Simulation summary

When germanium (space group Fd-3m) substitutionally doped with tin to 3.4×10²⁰ atoms/cm³ (0.781 atomic percent) (neutral dopants on a regular lattice, r2SCAN cell of the dopant-free crystal, SOC off, L valley used for the CBM) is calculated with HSE06 on r²SCAN geometries (remark: not checked against measurements), the no. of free carriers per dopant (host conduction or valence band) is 0.00.
We ran HSE06 on r²SCAN geometries on In$_{2}$O$_{3}$:Ga (Ia-3, [Ga] = 9.5×10²⁰ cm⁻³, 3.12% of In sites) (neutral dopant in a periodic supercell, site coordinated by 6 O, undoped r2SCAN lattice parameters, site symmetry -3, without SOC) (remark: not checked against measurements; another form is close in energy, and other methods may prefer it) and found that its no. of free carriers per dopant (host conduction or valence band) is 0.00 and its calculated occupied–unoccupied gap of the doped cell on the sampled k-grid is 2.555 eV.
We ran TASK on r²SCAN geometries on R3m InGaZnO$_{4}$ with Al substituted for 6.25% of the In atoms (7.7×10²⁰ cm⁻³) (non-SOC calculation, crystal with distinct Ga and Zn layers, ordered array of charge-neutral dopants, undoped lattice constants from r2SCAN) (remark: not checked against measurements) and found that its no. of free carriers per dopant (host conduction or valence band) is 0.00.
When SiC (polytype 3C, space group F-43m, dopant N, Si-site dopant occupancy 3.7%, concentration 1.8×10²¹ cm⁻³) (non-SOC calculation, ordered array of charge-neutral dopants, undoped r2SCAN cell parameters, dopant point group 3m) is calculated with TASK on r²SCAN geometries (remark: not checked against measurements; one dopant per cell can't show mixed charge states), the no. of free carriers per dopant (host conduction or valence band) is 0.00.
When Ge-substituted SnO$_{2}$ (P42/mnm, Sn-site dopant fraction x = 6.25%, N_Ge = 1.7×10²¹ cm⁻³) (regularly spaced neutral dopants, constrained to the pristine r2SCAN cell, no SO coupling) is calculated with LAK on r²SCAN geometries (remark: not checked against measurements), the no. of free carriers per dopant (host conduction or valence band) is 0.00.
When diamond (Fd-3m) with N on 1.56% of the C sites (2.8×10²¹ cm⁻³) (periodic array of neutral dopants, at the undoped r2SCAN lattice, site symmetry 3m, no spin-orbit coupling) is calculated with r2SCAN (remark: not checked against measurements; one dopant per cell can't show mixed charge states), the no. of free carriers per dopant (host conduction or valence band) is 0.00.
We ran TASK on r²SCAN+rVV10 geometries on 2H-WSe2 (P63/mmc) with Re on 4.17% of the W sites (6.7×10²⁰ cm⁻³) (bulk layered crystal, periodic array of neutral dopants, at the undoped r2SCAN+rVV10 lattice, site symmetry mm2, no spin-orbit coupling) (remark: not checked against measurements; another form is close in energy, and other methods may prefer it; one dopant per cell can't show mixed charge states) and found that its no. of free carriers per dopant (host conduction or valence band) is 0.00.
When Sn-substituted Si$_{3}$Ge (P-4m2, 1.56% of Ge atoms replaced, dopant density 1.9×10²⁰ cm⁻³) (ordered alloy, neutral dopants in a periodic supercell, undoped r2SCAN lattice parameters, without SOC) is calculated with r2SCAN (remark: not checked against measurements), the no. of free carriers per dopant (host conduction or valence band) is 0.00.
We ran TASK on r²SCAN geometries on InGaZnO$_{4}$ (space group R3m) doped with 1.4×10²¹ cm⁻³ Sn on 11.1% of the Zn sites (non-SOC calculation, crystal with distinct Ga and Zn layers, ordered array of charge-neutral dopants, undoped lattice constants from r2SCAN) (remark: not checked against measurements; one dopant per cell can't show mixed charge states) and found that its no. of free carriers per dopant (host conduction or valence band) is 0.00.
We ran HSE06 on r²SCAN geometries on heavily lutetium-doped In$_{2}$O$_{3}$ (Ia-3) with 6.25% indium-site substitution (1.9×10²¹ cm⁻³) (neutral dopant in a periodic supercell, site coordinated by 6 O, undoped r2SCAN lattice parameters, site symmetry 2, without SOC) (remark: not checked against measurements; another form is close in energy, and other methods may prefer it) and found that its no. of free carriers per dopant (host conduction or valence band) is 0.00 and its calculated occupied–unoccupied gap of the doped cell on the sampled k-grid is 2.752 eV.
When InGaZnO$_{4}$ (space group R3m) doped with 3.1×10²¹ cm⁻³ Al on 25% of the Ga sites (non-SOC calculation, crystal with distinct Ga and Zn layers, ordered array of charge-neutral dopants, undoped lattice constants from r2SCAN) is calculated with TASK on r²SCAN geometries (remark: not checked against measurements), the no. of free carriers per dopant (host conduction or valence band) is 0.00.
We ran LAK on r²SCAN geometries on heavily molybdenum-doped SnO$_{2}$ (P42/mnm) with 3.12% tin-site substitution (8.6×10²⁰ cm⁻³) (regularly spaced neutral dopants, constrained to the pristine r2SCAN cell, no SO coupling) (remark: not checked against measurements; one dopant per cell can't show mixed charge states) and found that its no. of free carriers per dopant (host conduction or valence band) is 0.00.
We ran HSE06 on r²SCAN geometries on InGaZnO$_{4}$ (space group R3m) doped with 1.4×10²¹ cm⁻³ Be on 11.1% of the Zn sites (non-SOC calculation, crystal with distinct Ga and Zn layers, ordered array of charge-neutral dopants, undoped lattice constants from r2SCAN) (remark: not checked against measurements) and found that its no. of free carriers per dopant (host conduction or valence band) is 0.00, its calculated host bandgap before doping is 2.995 eV and its calculated occupied–unoccupied gap of the doped cell on the sampled k-grid is 3.044 eV.
We ran LAK on r²SCAN geometries on silicon (space group Fd-3m) substitutionally doped with carbon to 9.2×10²⁰ atoms/cm³ (1.85 atomic percent) (regularly spaced neutral dopants, constrained to the pristine r2SCAN cell, no SO coupling) (remark: not checked against measurements) and found that its no. of free carriers per dopant (host conduction or valence band) is 0.00.
We ran LAK on r²SCAN geometries on Te-substituted 4H-SiC (P63mc, 2.78% of Si atoms replaced, dopant density 1.3×10²¹ cm⁻³) (neutral dopants periodically arranged on quasi-cubic sites (4 C neighbors, C$_{s}$ symmetry), undoped lattice constants from r2SCAN, SOC omitted) (remark: not checked against measurements; another form is close in energy, and other methods may prefer it; one dopant per cell can't show mixed charge states) and found that its no. of free carriers per dopant (host conduction or valence band) is 0.00.
We ran HSE06 on r²SCAN geometries on In$_{2}$O$_{3}$:Y (Ia-3, [Y] = 9.5×10²⁰ cm⁻³, 3.12% of In sites) (neutral dopant in a periodic supercell, site coordinated by 6 O, undoped r2SCAN lattice parameters, site symmetry 2, without SOC) (remark: not checked against measurements; another form is close in energy, and other methods may prefer it) and found that its no. of free carriers per dopant (host conduction or valence band) is 0.00 and its calculated occupied–unoccupied gap of the doped cell on the sampled k-grid is 2.687 eV.
When N-substituted 4H-SiC (P63mc, 2.78% of Si atoms replaced, dopant density 1.3×10²¹ cm⁻³) (neutral dopants periodically arranged on quasi-cubic sites (4 C neighbors, C$_{s}$ symmetry), undoped lattice constants from r2SCAN, SOC omitted) is calculated with r2SCAN (remark: not checked against measurements; another form is close in energy, and other methods may prefer it; one dopant per cell can't show mixed charge states), the no. of free carriers per dopant (host conduction or valence band) is 0.00.
When SiC (polytype 4H, P63mc) with 7.6×10²⁰ cm⁻³ of Sn impurities at 1.56% occupancy of the Si sublattice (neutral dopant in a periodic supercell, hexagonal site with 4 C neighbors, undoped r2SCAN lattice parameters, 3m site symmetry, without SOC) is calculated with LAK on r²SCAN geometries (remark: not checked against measurements; another form is close in energy, and other methods may prefer it), the no. of free carriers per dopant (host conduction or valence band) is 0.00.
We ran HSE06 on r²SCAN geometries on SiC (polytype 4H, P63mc) with 7.6×10²⁰ cm⁻³ of Ge impurities at 1.56% occupancy of the Si sublattice (neutral dopant in a periodic supercell, hexagonal site with 4 C neighbors, undoped r2SCAN lattice parameters, 3m site symmetry, without SOC) (remark: not checked against measurements; another form is close in energy, and other methods may prefer it) and found that its no. of free carriers per dopant (host conduction or valence band) is 0.00 and its calculated occupied–unoccupied gap of the doped cell on the sampled k-grid is 3.135 eV.
We ran TASK on r²SCAN geometries on heavily doped GaAs (F-43m) with 3.12% substitution of As by N ([N] = 6.9×10²⁰ cm⁻³) (regularly spaced neutral dopants, constrained to the pristine r2SCAN cell, no SO coupling) (remark: not checked against measurements) and found that its no. of free carriers per dopant (host conduction or valence band) is 0.00.
We ran LAK on r²SCAN geometries on Sn-doped 3C-SiC (F-43m, 4.5×10²⁰ cm⁻³, 0.926% of Si sites substituted) (regularly spaced neutral dopants, constrained to the pristine r2SCAN cell, no SO coupling) (remark: not checked against measurements) and found that its no. of free carriers per dopant (host conduction or valence band) is 0.00.
We ran r2SCAN on SiC (polytype 3C, space group F-43m, dopant Sn, Si-site dopant occupancy 3.7%, concentration 1.8×10²¹ cm⁻³) (regularly spaced neutral dopants, constrained to the pristine r2SCAN cell, no SO coupling) (remark: not checked against measurements) and found that its no. of free carriers per dopant (host conduction or valence band) is 0.00.
When silicon (space group Fd-3m) substitutionally doped with carbon to 2.3×10²⁰ atoms/cm³ (0.463 atomic percent) (regularly spaced neutral dopants, constrained to the pristine r2SCAN cell, no SO coupling) is calculated with LAK on r²SCAN geometries (remark: not checked against measurements), the no. of free carriers per dopant (host conduction or valence band) is 0.00.
When InGaZnO4 (R3m) with Tl on 11.1% of the Ga sites (1.4×10²¹ cm⁻³) (crystal with Ga and Zn in separate layers, periodic array of neutral dopants, at the undoped r2SCAN lattice, no spin-orbit coupling) is calculated with TASK on r²SCAN geometries (remark: not checked against measurements), the no. of free carriers per dopant (host conduction or valence band) is 0.00.
We ran r2SCAN on heavily doped GaAs (F-43m) with 1.56% substitution of As by O ([O] = 3.4×10²⁰ cm⁻³) (regularly spaced neutral dopants, constrained to the pristine r2SCAN cell, no SO coupling) (remark: not checked against measurements; one dopant per cell can't show mixed charge states) and found that its no. of free carriers per dopant (host conduction or valence band) is 0.00.
When heavily hafnium-doped SnO$_{2}$ (P42/mnm) with 3.12% tin-site substitution (8.6×10²⁰ cm⁻³) (regularly spaced neutral dopants, constrained to the pristine r2SCAN cell, no SO coupling) is calculated with LAK on r²SCAN geometries (remark: not checked against measurements), the no. of free carriers per dopant (host conduction or valence band) is 0.00.
We ran HSE06 on r²SCAN geometries on In2O3 (Ia-3) with Sc on 3.12% of the In sites (9.5×10²⁰ cm⁻³) (periodic array of neutral dopants, site beside 6 O, at the undoped r2SCAN lattice, site symmetry 2, no spin-orbit coupling) (remark: not checked against measurements; another form is close in energy, and other methods may prefer it) and found that its no. of free carriers per dopant (host conduction or valence band) is 0.00 and its calculated occupied–unoccupied gap of the doped cell on the sampled k-grid is 2.663 eV.
When Sn-substituted Si$_{3}$Ge (P-4m2, 3.12% of Ge atoms replaced, dopant density 3.8×10²⁰ cm⁻³) (ordered alloy, neutral dopants in a periodic supercell, undoped r2SCAN lattice parameters, without SOC) is calculated with r2SCAN (remark: not checked against measurements), the no. of free carriers per dopant (host conduction or valence band) is 0.00.
When Mo-substituted SnO$_{2}$ (P42/mnm, Sn-site dopant fraction x = 6.25%, N_Mo = 1.7×10²¹ cm⁻³) (regularly spaced neutral dopants, constrained to the pristine r2SCAN cell, no SO coupling) is calculated with LAK on r²SCAN geometries (remark: not checked against measurements; one dopant per cell can't show mixed charge states), the no. of free carriers per dopant (host conduction or valence band) is 0.00.
When Ge (Fd-3m) with Si on 1.56% of the Ge sites (6.8×10²⁰ cm⁻³) (periodic array of neutral dopants, at the undoped r2SCAN lattice, no spin-orbit coupling, conduction band edge taken at L) is calculated with LAK on r²SCAN geometries (remark: not checked against measurements), the no. of free carriers per dopant (host conduction or valence band) is 0.00.
We ran LAK on r²SCAN+rVV10 geometries on Re-doped 2H-MoTe$_{2}$ (P63/mmc) with 4.17% of Mo sites substituted (5.4×10²⁰ cm⁻³) (bulk layered crystal, periodic array of neutral dopants, at the undoped r2SCAN+rVV10 lattice, site symmetry mm2, no spin-orbit coupling) (remark: not checked against measurements; another form is close in energy, and other methods may prefer it; one dopant per cell can't show mixed charge states) and found that its no. of free carriers per dopant (host conduction or valence band) is 0.00.
We ran r2SCAN on β-Ga$_{2}$O$_{3}$ (C2/m) with 8.33% Sb occupancy of the Ga sublattice (N_Sb = 3.2×10²¹ cm⁻³) (neutral dopant in a periodic supercell, site coordinated by 6 O, undoped r2SCAN lattice parameters, C$_{s}$ site symmetry, without SOC) (remark: not checked against measurements; one dopant per cell can't show mixed charge states) and found that its no. of free carriers per dopant (host conduction or valence band) is 0.00.